First-principles data

Within DFT (PBEsol), YFe₂Si₂ (I4/mmm, #139) is found to have a formation energy per atom of -0.8 eV atom⁻¹.
Within DFT (PBEsol), the (100) facet of ordered Ge₀.₂₅Si₀.₇₅ (C2/m, #12) (H-capped slab of thickness 12.7 Å) is found to have a z_max − z_min of the non-H nuclei in the slab of 10.24 angstrom and a minimum interatomic distance excluding H atoms of 2.344 angstrom.
Within AM05, the (100) facet of iron(II) tantalate (P4₂/mnm, #136) (film 7.2 angstroms in thickness) is found to have a net magnetic moment μ of 0.4 μB per atom.
Al₆P₂SbAs₃ (Cm, #8) was studied in HSE06@PBE, where its computed VBM–CBM gap equals 1.5 eV.
Ir₃Ni₂PtCu₃ (P31m, #157) was studied in DFT (PBE), where its net magnetic moment μ equals 0.2 μB per atom.
Within DFT (PBEsol), Li4SO (P4/mmm) is found to have a volume of 11 Å^3/atom.
A neutral S-on-Te antisite defect (S_Te) in NbWS₂Te₂ (P6̄m2, #187) (24 atoms/cell) was studied in rev-vdW-DF2 (remark: doubtful), where its density of electronic states g(E) within roughly 0.4 eV on either side of the Fermi level equals 0.503 states/eV per atom.
Within DFT (r2SCAN), Ir₂PtCu₂Al₃ (Cmm2, #35) is found to have a density of electronic states g(E) within roughly 0.4 eV on either side of the Fermi level of 0.337 states/eV per atom.
Within DFT (PBEsol), CoPt (Pmma, #51) is found to have a computed VBM–CBM gap of 0.0 eV. As measured, CoPt (P4/mmm) has a band gap of 0 eV (metallic, no gap).
Within DFT (PBE), Ga₂Al₂PAs₃ (P3m1, #156) is found to have a cell length a of 4.007 angstrom and a c of 13.18 angstrom.
Within WC, the (010) facet of TiMo (Cmmm, #65) (film 4.6 angstroms in thickness) is found to have a work function φ of 4.7 eV.
Within DFT (LDA), a neutral missing H atom (v_H) in sodium borohydride (P4₂/nmc, #137) (24 atoms/cell) is found to have a total magnetization of the cell of 1 μB and a largest local magnetic moment (spin contribution) of 0.519 μB.
As substituting for Te in TlGaSeTe (P-6m2) (1 in 8) was studied in PBE+D3(BJ), where its cell length a equals 4.119 angstrom, its c equals 16.48 angstrom, its ⟨d⟩ from the doped site to its 3 NNs equals 2.462 angstrom and its relative change in volume per atom equals -2.050 %.
Within DFT (PBE), the (112̄0) facet of ordered Ga₀.₈Al₀.₂As (R3m, #160) (film 6.1 angstroms in thickness) is found to have a ⟨dNN⟩ of 2.475 angstrom, a film thickness t from the outermost nuclear positions of 4.551 angstrom and a minimum interatomic distance of 2.453 angstrom.
Ga₃PAs₂ (Imm2, #44) was studied in PBE0@PBE, where its computed max. energy gap near EF equals 2.358 eV and its computed energy gap between occupied and unoccupied states equals 2.358 eV.
A neutral Sc vacancy in ScAgSn (P31m) (27-atom cell) was studied in r2SCAN+D3(BJ)-ATM, where its density of electronic states g(E) within roughly 0.4 eV on either side of the Fermi level equals 0.373 states/eV per atom.
Within DFT (PBEsol), the (001) facet of cadmium chloride (Pnnm, #58) (film 3.9 angstroms in thickness) is found to have an ionization potential (IP) of 7.8 eV.
Within PET-OMat-S (machine-learned potential), Ce2NAs (R-3m) is found to have a volume of 21 Å^3/atom.
A neutral missing W atom (v_W) (site 1 of 2) in WSiC₂ (P3m1, #156) (32-atom supercell, -0.5% in-plane biaxial strain, (0001)-oriented in the ordered crystal's frame, pure-element reservoirs) was studied in DFT (PBE) (remark: doubtful: it includes the strain energy of another functional's geometry), where its formation energy equals 3.2 eV.
The (001) surface of GeSb (Fm-3m) (14.3 Å film) was studied in DFT (LDA), where its density of electronic states g(E) within roughly 0.2 eV on either side of the Fermi level equals 0.442 states/eV per atom.
Within PBE+D3(BJ), an In atom occupying a Sn lattice site (In_Sn) (site 2 of 3) in Ge₂Sn₃SiN₈ (Pm, #6) (1/6 substitution) (remark: doubtful: the moment doesn't fit the electron count, so bands are partly filled on this k-mesh) is found to have a computed max. energy gap near EF of 0.960 eV and a computed energy gap between occupied and unoccupied states of 0.000 eV.
A Cu atom occupying a Zn lattice site (Cu_Zn) (site 1 of 2) in ordered Mg₀.₂₅Zn₀.₇₅O (Amm2, #38) (1/12 substitution) was studied in SevenNet-0 (machine-learned potential), where its substitutional energy equals 2.4 eV.
Within DFT (LDA), LaAsI₆ (R3, #146) is found to have a hole effective mass (harmonic mean over directions) of 1.808 m_0, a G_VRH of 6.08 GPa, a polycrystalline Young's modulus (Hill) of 15.76 GPa, a frequency of the highest optical mode at Γ in the computed cell of 180.3 cm⁻¹ and a Poisson's ratio (Voigt–Reuss–Hill average) of 0.297.
Sb substituting for Se in NbMoS2Se2 (P-6m2) (1 in 8) was studied in rev-vdW-DF2, where its density of electronic states g(E) within roughly 0.4 eV on either side of the Fermi level equals 0.343 states/eV per atom.